First-principles data

4H-carborundum [P6_3mc], sodium replacing carbon, 4H, hexagonal C site, q=+2, 1 unpaired e⁻, Na in a vacancy–interstitial-like position, 1·10²⁰ defects per cm³, free-carrier scattering neglected, orientation average / PBEsol (partly with r2SCAN force constants) + T-matrix and Boltzmann transport (remark: the same calculation in r2SCAN missed its lab check on dopants that give free carriers; the defect's scattering is probably a little low; leaves out scattering by the defect's spin or reorientation; may not be converged in the phonon mesh; from a small supercell, whose images affect the defect strongly; rough, as a distortion around the defect is nearly unstable; sensitive to a small gap between the defect's levels) / κL at 200 K: 194 W/(m K) / κL at 400 K: 105 W/(m K) / κL at 600 K: 76.9 W/(m K)
wurtzite ZnO [P63mc], interstitial Mg, charge +2, no free-carrier scattering, 1e20 defects/cm³, averaged over directions / HSE06 (partly with r2SCAN force constants) + T-matrix and Boltzmann transport (remark: the same calculation in r2SCAN missed its lab check on dopants that give free carriers; the defect's scattering is probably a little low; rough, as an atom is too loosely held to be harmonic) / κL at 200 K: 39.9 W/(m K) / κL at 400 K: 23.1 W/(m K) / κL at 600 K: 15.9 W/(m K)
bixbyite indium sesquioxide, iridium replacing indium, S6-symmetric In site, q = +1, 1 unpaired electron(s), no free-carrier scattering, 1×10²⁰ cm⁻³ / r2SCAN + T-matrix and Boltzmann transport (remark: this method missed its lab check on dopants that give free carriers; the defect's scattering is probably a little low; leaves out scattering by the defect's spin or reorientation) / κL at 200 K: 21.1 W/(m K) / κL at 400 K: 9.28 W/(m K) / κL at 600 K: 6.19 W/(m K)
rutile germanium oxide [P4_2/mnm], tungsten replacing germanium, defect charge +1, spin moment 1 μB, n_def = 1×10²⁰ cm⁻³, scattering by free carriers excluded, direction-averaged / r2SCAN + T-matrix and Boltzmann transport (remark: this method missed its lab check on dopants that give free carriers; the defect's scattering is probably a little low; leaves out scattering by the defect's spin or reorientation) / κL at 200 K: 62.5 W/(m K) / κL at 400 K: 30.0 W/(m K) / κL at 600 K: 19.9 W/(m K)
ZnTe (zinc telluride) [F-43m], silicon replacing tellurium, N_defect = 1e20 cm^-3, charge state -2, free-carrier scattering omitted / r2SCAN + T-matrix and Boltzmann transport (remark: this method missed its lab check on dopants that give free carriers; the defect's scattering is probably a little low; the change in the bonds probably reaches beyond the atoms calculated) / κL at 200 K: 20.2 W/(m K) / κL at 400 K: 10.4 W/(m K) / κL at 600 K: 6.71 W/(m K)
MgO [Fm-3m], V on Mg's site, charge +1, 2 unpaired electrons, no free-carrier scattering, 1e20 defects/cm³ / r2SCAN + T-matrix and Boltzmann transport (remark: this method missed its lab check on dopants that give free carriers; the defect's scattering is probably a little low; leaves out scattering by the defect's spin or reorientation) / κL at 200 K: 74.9 W/(m K) / κL at 400 K: 35.4 W/(m K) / κL at 600 K: 22.6 W/(m K)
β-Si3N4 [P63/m], S on N's site, 2c (on the threefold axis) N site, charge -1, no free-carrier scattering, 1e20 defects/cm³, averaged over directions / PBEsol (partly with r2SCAN force constants) + T-matrix and Boltzmann transport (remark: the same calculation in r2SCAN missed its lab check on dopants that give free carriers; the defect's scattering is probably a little low; this method makes the pure crystal's conductivity far too high) / κL at 200 K: 122 W/(m K) / κL at 400 K: 64.5 W/(m K) / κL at 600 K: 45.1 W/(m K)
diamond (carbon), substitutional iodine impurity, q = +2, 1 unpaired spin, defect density 1e20 cm⁻³, without phonon-carrier scattering / HSE06 (partly with r2SCAN force constants) + T-matrix and Boltzmann transport (remark: the same calculation in r2SCAN missed its lab check on dopants that give free carriers; leaves out scattering by the defect's spin or reorientation; from a small supercell, whose images affect the defect strongly) / κL at 200 K: 450 W/(m K) / κL at 400 K: 343 W/(m K) / κL at 600 K: 337 W/(m K)
beta-gallia, interstitial arsenic, charge state +5, free-carrier scattering neglected, defect concentration 1 × 10²⁰ cm⁻³, directionally averaged / PBEsol (partly with r2SCAN force constants) + T-matrix and Boltzmann transport (remark: the same calculation in r2SCAN missed its lab check on dopants that give free carriers; the defect's scattering is probably a little low) / κL at 200 K: 14.4 W/(m K) / κL at 400 K: 8.22 W/(m K) / κL at 600 K: 5.97 W/(m K)
zinc-blende GaSb [F-43m], Hf on Ga's site, charge +1, no free-carrier scattering, 1e20 defects/cm³ / PBEsol (partly with r2SCAN force constants) + T-matrix and Boltzmann transport (remark: the same calculation in r2SCAN missed its lab check on dopants that give free carriers; the defect's scattering is probably a little low; the host's gap nearly or wholly closes in this functional) / κL at 200 K: 15.6 W/(m K) / κL at 400 K: 9.14 W/(m K) / κL at 600 K: 6.45 W/(m K)
baddeleyite (zirconium oxide), arsenic replacing oxygen, O_3c site, defect charge +5, As relaxed to an interstitial-like position next to the vacated site, n_def = 1×10²⁰ cm⁻³, without scattering by free carriers, averaged over x, y and z / r2SCAN + T-matrix and Boltzmann transport (remark: this method missed its lab check on dopants that give free carriers; the defect's scattering is probably a little low; the host's anharmonic force constants fit less well than usual) / κL at 200 K: 9.24 W/(m K) / κL at 400 K: 5.83 W/(m K) / κL at 600 K: 4.46 W/(m K)
AlSb (aluminium antimonide) [F-43m], interstitial copper, N_defect = 1e20 cm^-3, charge state +1, free-carrier scattering omitted / r2SCAN + T-matrix and Boltzmann transport (remark: this method missed its lab check on dopants that give free carriers; the defect's scattering is probably a little low) / κL at 200 K: 41.8 W/(m K) / κL at 400 K: 24.1 W/(m K) / κL at 600 K: 16.9 W/(m K)
ZnInGaO4 (IGZO) [R3m], cobalt replacing indium, ordered supercell, q = +1, 1 unpaired e⁻, free carriers excluded as phonon scatterers, 1×10²⁰ defects/cm³, averaged over all directions / HSE06 (partly with r2SCAN force constants) + T-matrix and Boltzmann transport (remark: the same calculation in r2SCAN missed its lab check on dopants that give free carriers; the defect's scattering is probably a little low; leaves out scattering by the defect's spin or reorientation; the change in the bonds probably reaches beyond the atoms calculated; the real, disordered material conducts heat much less well) / κL at 200 K: 35.9 W/(m K) / κL at 400 K: 15.7 W/(m K) / κL at 600 K: 10.1 W/(m K)
wurtzite aluminium nitride, tantalum replacing aluminum, defect charge +1, spin moment 1 μB, n_def = 1×10²⁰ cm⁻³, scattering by free carriers excluded, direction-averaged / HSE06 (partly with r2SCAN force constants) + T-matrix and Boltzmann transport (remark: the same calculation in r2SCAN missed its lab check on dopants that give free carriers; the defect's scattering is probably a little low; leaves out scattering by the defect's spin or reorientation; from a small supercell, whose images affect the defect strongly; the force constants are rough) / κL at 200 K: 123 W/(m K) / κL at 400 K: 85.6 W/(m K) / κL at 600 K: 64.8 W/(m K)
zinc-blende Ge0.5Si0.5, strontium replacing silicon, ordered host, q = 0, Sr relaxes off-site to an interstitial-like position next to a vacancy, n_def = 1 × 10²⁰ cm⁻³ / r2SCAN + T-matrix and Boltzmann transport (remark: this method missed its lab check; rough, as its electronic state depends on the k-points; the real, disordered material conducts heat much less well; rough, as an atom is too loosely held to be harmonic; sensitive to a small gap between the defect's levels) / κL at 200 K: 35.0 W/(m K) / κL at 400 K: 22.8 W/(m K) / κL at 600 K: 18.3 W/(m K)
sapphire (aluminium oxide), interstitial iron, neutral defect with 2 unpaired electrons, concentration 1 × 10²⁰ cm⁻³, directionally averaged / r2SCAN + T-matrix and Boltzmann transport (remark: this method missed its lab check; leaves out scattering by the defect's spin or reorientation; may not be converged in the phonon mesh) / κL at 200 K: 39.7 W/(m K) / κL at 400 K: 20.0 W/(m K) / κL at 600 K: 14.0 W/(m K)